crystal, space group, system, functional, remark, result
Br-loss channel forming HfBr2⁻ in DEA to gaseous HfBr3, -, -, r2SCAN-D4//ωB97X-D3(BJ), not checked against measurements, "E_th (thermochemical, 0 K) 3.44 eV"
gas-phase electron-impact dissociative ionization e + HNSi → SiN⁺ + H + 2e, -, parent molecule: iminosilylene, PBE0-D3(BJ)//ωB97X-D3(BJ), not checked against measurements, "E_th (thermochemical, 0 K) 15.25 eV"
otherwise hydrogen-terminated Si(001) 2x1 surface, -, "reaction SiH3Cl(g) → SiH3* + Cl* (dissociative adsorption) at the two atoms of one dimer (bare Si and bare Si), 2.36 nm² surface cell", transition-state theory on HSE06-D3(BJ)//r2SCAN+rVV10 with a CCSD(T) cluster correction, r2SCAN+rVV10 missed its lab check on barriers, "log10 k (s⁻¹) for barrier crossing from the adsorbed state, 800 °C 11.0; log10 k (s⁻¹) for barrier crossing from the adsorbed state, 1000 °C 11.2"
copper, "Fm-3m, cubic", "freestanding [110]-oriented nanowire, 0.63 nm in diameter,, 7 atoms per period", DFT (r2SCAN), -, proportion of bulk bonds up to 3.03 Å long missing from the unrelaxed as-cut structure 36 %; share of atoms with fewer nearest neighbours than in the bulk (ideal cut) 86 %
α-cristobalite SiO2(101) slab bearing 4.9 single silanols (≡Si-OH) per square nanometer of surface, -, "band of the Hf-O stretch of OH bonded to Hf (the 3rd highest in wavenumber of 3 such; 2 modes per cell) at the reacting site before the step Hf-O-H* + ZrCl4 → Hf-O-ZrCl3* + HCl (earlier: HfCl4 binds at O-H and loses Cl as HCl, then H2O replaces the grafted group's Cl with OH, releasing HCl (three times)), cell area 1.6 nm²", DFT (PBEsol), such values missed their lab check in r2SCAN+rVV10, intensity-weighted harmonic frequency ΣI_iω_i/ΣI_i 532 1/cm
vacant O site in amorphous In–Ga oxide (In:Ga = 1:5), -, mean over samples, HSE06 + transition-state theory with r2SCAN prefactors, a learned potential made the glass; not checked against measurements, "log₁₀ D_q (cm² s⁻¹), q = +2, at 100 °C -22.3; log₁₀ D_q (cm² s⁻¹), q = +2, at 200 °C -17.9; log₁₀ D_q (cm² s⁻¹), q = +2, at 300 °C -15.1; log₁₀ D_q (cm² s⁻¹), q = +2, at 400 °C -13.1"
surface reaction SiH2OC(CH3)(CHC(CH3)(O))(ads) → SiHOC(CH3)(CHC(CH3)(O))(ads) + H(ads) on IrSi(011) with Si termination (b < a < c setting), -, -, harmonic transition-state theory on rev-vdW-DF2, this method missed its lab check on barriers, lg(k_fwd/s⁻¹) at 200 °C 11.8; lg(k_fwd/s⁻¹) at 300 °C 12.0; lg(k_fwd/s⁻¹) at 400 °C 12.2; log10 of the backward rate constant in site⁻¹ s⁻¹ at 300 °C and unit coverages 9.9
amorphous HfF4, -, "reaction HfI3* + F* → Hf vacancy + HfFI3(g) at a top Hf atom (originally bonded to 6 F), 1.39 nm² surface cell", RPBE//r2SCAN+rVV10, not checked against measurements; a state may be metastable; one site of one small amorphous model, etch product desorption energy -0.49 eV
Ti(CH3)2Cp2 adsorbed on Al-terminated Al3Ti(110) precovered with 2.7 CH3CH(CH2)CH3 per nm², -, surface cell area 1.87 nm², rev-vdW-DF2, this method missed its lab check on clean surfaces; the program warned about an electronic state; an adsorbed state may be short-lived; it may split as it lands, ΔE_ads (negative for stable adsorption) -0.92 eV
gas-phase reaction SiF3(OSiH3) → SiF2(OSiH3) + F, -, -, PBE0-D3(BJ), -, BDE at 298 K 657.2 kJ/mol; ΔS of reaction at T = 298 K and p = 1 bar 146 J/(mol K)
"a free-standing (01-12) film of 8 cation layers cut from α (corundum, R-3c) Al2O3", -, "indexed on a 4.8 × 4.8 × 13.0 Å cell, with 1 NH3 taken up on each face per 24 Å² cell", r2SCAN+rVV10, not checked against measurements, "E_surf (mean of both faces, relative to the crystal and free NH3 at 0 K) 1.12 J/m^2; formation energy from bulk corundum (α, R-3c) and free NH3 molecules at 0 K 211.8 meV per cation; [E(slab + n NH3) − E(bare slab) − n E(NH3)]/n -1.625 eV"
4H-SiC, P63mc, "C on Si's site next to F on C's site, in its lowest form at each charge", hybrid DFT (HSE06), not checked against measurements, ε(0/+) − E_v 2.02 eV; pressure coefficient of ε(+1/0) − E_V 1 meV/GPa; pressure coefficient of E_C − ε(+1/0) 1 meV/GPa
amorphous Si3N4 with 4.3 NH2 and 4.3 NH per nm², -, "RuO4 adsorbed on a full inhibitor layer of benzotriazole (bound by benzotriazole + NH2* → C6H4N3* + NH3; 3.4 per nm²), less one molecule per cell,, 1.16 nm² cell, gas at 10 Pa", transition-state theory on HSE06-D3(BJ)//r2SCAN+rVV10, not checked against measurements; one patch of a glass that a learned potential made; the slab has a lower form; with estimated vibrations, "log₁₀ of the equilibrium fractional surface coverage of the undissociated molecule at 250 °C, reactions excluded -5.7"
Pt2Si, I4/mmm, "jump of one host Si atom into a neighboring Si vacancy, 4.08 Å jump with fractional vector -0.5, 0.5, -0.5", RPBE + a wind-force scattering model, the same calculation in r2SCAN missed its lab check; the calculated sign isn't robust; its sign is often wrong in transition metals; the jump passes through an intermediate minimum, wind effective charge–resistivity product K for current along the hop direction (negative if the atom is pushed with the electrons) 12 μΩ-cm
(11-20) surface of hexagonal close-packed ruthenium with one adsorbed fluorine atom per surface cell, -, periodic surface cell of 80 Å², PBEsol + Boltzmann transport, the same calculation in r2SCAN missed its lab check, "surface diffuseness 1 − p (0 = fully specular) 0.709; excess resistivity × film thickness per surface, thick-film limit, mean over current directions 5.48 μΩ cm nm; Δρ·d per surface, thick-film limit, I ∥ [0001] 2.93 μΩ cm nm; Δρ·d per surface, thick-film limit, I ∥ [1-100] 8.04 μΩ cm nm; defect cross-section for diffuse scattering 7.3 Å²; rise in ρd above the clean-surface value, normalised to one defect per nm² 0.57 μΩ cm nm"
ε-dititanium nitride, "P42/mnm, tetragonal", "orientation-averaged, single crystal, diffuse surface scattering (p = 0)", r2SCAN + a Boltzmann size-effect model, not checked against measurements; its bulk resistivity comes from a calculation that missed its lab check, square-wire resistivity at 295 K and 5 nm linewidth 62.5 μΩ-cm; square-wire resistivity at 295 K and 10 nm linewidth 45.3 μΩ-cm; square-wire resistivity at 295 K and 20 nm linewidth 36.8 μΩ-cm; square-wire resistivity at 295 K and 50 nm linewidth 32.1 μΩ-cm